Computed values

SrCaFeN2 [C2/m], -1.5% uniaxial strain along [100] / PBEsol+DMFT / calculated band gap: 0.3 eV